* ZrO2:(Y,W) in the polar Pca2₁ phase, on 12.5% and 6.25% of cation sites respectively, zero external stress, one special quasi-random Zr26Y4W2O64 cell, domain-wall-free switching with interchange of the spacer and polar layers: r2SCAN+rVV10 average anion displacement during polarization switching, measured against the cations 0.525 Å, path-averaged effective charge of an anion -1.96 e
* La,Gd-codoped polar orthorhombic (Pca2_1) Hf0.5Zr0.5O2 with La on 3.12% and Gd on 3.12% of the cation sites and compensating vacancies on 1.56% of the O sites, cell relaxed to zero stress, single Hf15Zr15LaGdO63 SQS, all units switched together through Pbcm, oxygen penetrating the cation planes: r2SCAN+rVV10 average anion displacement during polarization switching, measured against the cations 0.694 Å, path-averaged effective charge of an anion -2.03 e
* polar o-ZrO2 with 3.12% of the cations replaced by Zn and 1.56% of the O sites left vacant as compensation, +2% biaxially strained (111) film, disorder represented by a single Zr31ZnO63 SQS, concerted polarization flip along the tetragonal pathway: r2SCAN+rVV10 average anion displacement during polarization switching, measured against the cations 0.478 Å, path-averaged effective charge of an anion -1.96 e
* polar o-Hf0.5Zr0.5O2 with 3.12% of the cations replaced by Sr and 1.56% of the O sites left vacant as compensation, +3% biaxially strained (111) film, disorder represented by a single Zr16Hf15SrO63 SQS, concerted polarization flip via Pbcm as the oxygens pass between cations from one side of their plane to the other: r2SCAN+rVV10 average anion displacement during polarization switching, measured against the cations 0.798 Å, path-averaged effective charge of an anion -2.03 e
* Hf-doped wurtzite AlN with Hf on 6.25% of cation sites and charge-compensating vacancies on 2.08% of cation sites, (0001) thin film, in-plane biaxial strain 0%, one Al44Hf3N48 quasirandom supercell, homogeneous ferroelectric switching along the path through the planar h-BN-like configuration: r2SCAN+rVV10 average anion displacement during polarization switching, measured against the cations 1.151 Å, path-averaged effective charge of an anion -2.96 e
* polar o-ZrO2 with 6.25% of the cations replaced by Lu and 1.56% of the O sites left vacant as compensation, (111) film, -2% biaxial strain, Zr30Lu2O63 SQS cell, homogeneous polarization switching with polar and spacer layers interchanged: r2SCAN+rVV10 average anion displacement during polarization switching, measured against the cations 0.570 Å, path-averaged effective charge of an anion -1.98 e
* Hf0.5Zr0.5O2:(Y,P) in the polar Pca2₁ phase, on 6.25% and 6.25% of cation sites respectively, cell relaxed to zero stress, single Hf14Zr14Y2P2O64 SQS, all units switched together through Pbcm, oxygen penetrating the cation planes: r2SCAN+rVV10 average anion displacement during polarization switching, measured against the cations 0.842 Å, path-averaged effective charge of an anion -2.05 e
* Li-Ti co-doped wurtzite AlN with 2.08% Li and 4.17% Ti on the cation sites, stress-free, one Al45Ti2LiN48 SQS, homogeneous ferroelectric reversal along the path through the layered-hexagonal nonpolar reference: r2SCAN+rVV10 average anion displacement during polarization switching, measured against the cations 1.165 Å, path-averaged effective charge of an anion -2.98 e
* polar o-HfO2 with 6.25% of the cations replaced by Y and 1.56% of the O sites left vacant as compensation, -3% biaxially strained (111) film, disorder represented by a single Hf30Y2O63 SQS, concerted polarization flip via Pbcm as the oxygens pass between cations from one side of their plane to the other: r2SCAN+rVV10 average anion displacement during polarization switching, measured against the cations 0.671 Å, path-averaged effective charge of an anion -2.03 e
* polar orthorhombic (Pca21) ZrO2 with Al on 6.25% of the cation sites and compensating vacancies on 1.56% of the O sites, with the dopants filling adjacent cation planes in turn, normal to the polar phase's b axis, shift-across path via Pbcm (O crosses the cation planes), homogeneous reversal, Zr30Al2O63 cell, zero stress: r2SCAN+rVV10 average anion displacement during polarization switching, measured against the cations 0.802 Å, path-averaged effective charge of an anion -2.00 e
* polar orthorhombic (Pca21) Hf0.5Zr0.5O2 with La on 12.5% of the cation sites and W on 6.25% of the cation sites, stress-free, one quasi-random Hf13Zr13La4W2O64 cell, uniform polarization reversal with oxygen crossing the cation planes, through Pbcm: r2SCAN+rVV10 average anion displacement during polarization switching, measured against the cations 0.802 Å, path-averaged effective charge of an anion -2.03 e
* wurtzite AlN with Ca on 16.7% of the cation sites and Zr on 16.7% of the cation sites, (0001) film at +3% biaxial strain, one quasi-random Al32Ca8Zr8N48 cell, uniform polarization reversal through the layered hexagonal structure: r2SCAN+rVV10 average anion displacement during polarization switching, measured against the cations 0.932 Å, path-averaged effective charge of an anion -3.14 e